Calculated properties

At the SevenNet-l3i5 (machine-learned potential) level, ordered Sn0.5Ge0.5Te (No. 123) shows a volume per atom of 30.2 Å³/atom.
According to r2SCAN, Pb3HgTe4 (No. 123) (pressurized to 8 GPa) has a volume strain εV of -12.90 %.
At the PBEsol level, ordered Mg0.6Zn0.3Hg0.1S0.2Te0.8 (No. 8) (under biaxial strain of +1% in the (100) plane) shows an energy difference ΔE with respect to the unstrained lattice of 1.320 meV/atom and an average of the two in-plane principal stresses (tension taken as positive) of 0.705 GPa.
According to r2SCAN, Ti3Te4 (No. 12) (pressurized to 3 GPa) has a lattice constant a of 14.22 angstrom, a lattice constant b of 3.779 angstrom, a c-axis lattice parameter of 6.979 angstrom, a density of 6.666 g/cm³, a mean NN distance of 2.733 angstrom and a minimum distance from Ti to its nearest neighbors of 2.698 angstrom.
According to r2SCAN, Ni5Si2 (No. 15) (lattice parameters set to Pd5Si2 values) has a DOS within ~0.4 eV of EF of 0.767 states/eV per atom.
At the optB86b-vdW level, HfSnS2Se2 (No. 8) shows a DOS within ~0.2 eV of EF of 0.191 states/eV per atom.
According to PET-OMat-S (machine-learned potential), TaFe2Al (No. 123) (lattice parameters set to VFe2Al values) (remark: without LO-TO splitting) has a top zone-centre optical mode of 434 cm^-1.
At the HSE06+D3 level, LuInCl6 (No. 5) shows a calculated energy gap of 5.15 eV.